Simulation summary

CdMg2N2 (P-3m1) by B3LYP -> calculated lowest direct bandgap 2.333 eV
tetragonal mercury dihydride (P42/mnm) by HSEsol -> calculated lowest direct bandgap 3.543 eV
half-Heusler ScPtSb (F-43m) by HSE06 hybrid DFT -> calculated lowest direct bandgap 1.480 eV
trigonal BaMg2As2 (P-3m1), at the lattice parameters of BaMg2Sb2 by mBJ -> calculated lowest direct bandgap 1.671 eV
GaBP2 (P-4m2), -1.5% biaxial strain in the (001) plane by B3PW91 -> calculated lowest direct bandgap 1.941 eV
cadmium telluride by PBE0 -> calculated lowest direct bandgap 2.050 eV; vs lab value: band gap = 1.5 eV (zinc blende)
CuAu-ordered Ga0.5Al0.5N, under biaxial strain of +2.4% in the (001) plane, other dimensions fixed by HSE06 hybrid DFT -> calculated lowest direct bandgap 3.808 eV
T2-MgAl2C2 (P-3m1), at 4 GPa by HSE06@PBE -> calculated lowest direct bandgap 3.882 eV